Simulation summary

## hexagonal AlFe2Sb in P-6m2
r2SCAN+rVV10 results
net magnetic moment: 0.0 μB/atom